When Sn3Ge7Pb2 (Cm) is calculated with PBEsol, the cell volume per atom is 28.4 Å3/atom. We ran r2SCAN+rVV10 on trigonal SeTeV (P3m1) and found that its cell volume per atom is 23.3 Å3/atom.